DFT results

Calculations on the Mg-vacancy pair (Mg(Ti)–v(O)) in rutile TiO2 (charge -1, spin 1/2, about C1 symmetry, nucleus: Ti with 6 O at 1.97 to 2.05 Å, with the most spin) with DD-PBE0 on HSE06 geometries (remark: hardly checked against measurements for such a metal; the orbital term is left out, and may be large) yield a dipolar hyperfine constant T for ⁴⁷Ti (A∥ = a_iso + 2T) of 11.1 MHz. Calculations on Ti on Hf's site next to interstitial H in HfO2 (Pca21) (charge -3, spin 1, about C1 symmetry, nucleus: Ti with 7 O at 2.18 to 2.41 Å, part of the defect and with the most spin) with HSE06 hybrid DFT (remark: transition-metal guests' couplings missed their lab check; the electron may be partly the host's own; the orbital term is left out, and may be large) yield a dipolar hyperfine constant T for ⁴⁷Ti (A∥ = a_iso + 2T) of -2.04 MHz. With HSE06 hybrid DFT, we obtain for C on O's site next to Ti on Hf's site in HfZrO4 (Pc) (polar orthorhombic phase, Hf and Zr in alternate (001) planes, charge +1, spin 1/2, on the O site with 2 Hf and 1 Zr at a mean 2.11 Å, about C1 symmetry, nucleus: Ti with 6 O at 1.96 to 2.33 Å and 1 C at 2.02 Å, part of the defect, 2.02 Å from the atom with the most spin) (remark: transition-metal guests' couplings missed their lab check; this charge is never the stable one; the orbital term is left out, and may be large) a dipolar hyperfine constant T for ⁴⁷Ti (A∥ = a_iso + 2T) of 0.45 MHz. With PBEsol on HSE06 geometries, we obtain for the Si-Ti pair (Si(Al)–Ti(Al)) in 2H-AlN (charge 0, spin 1, about C1 symmetry, nucleus: Ti with 4 N at 2.06 to 2.18 Å, part of the defect and with the most spin) (remark: transition-metal guests' couplings missed their lab check; the orbital term is left out, and may be large) a dipolar hyperfine constant T for ⁴⁷Ti (A∥ = a_iso + 2T) of -3.75 MHz.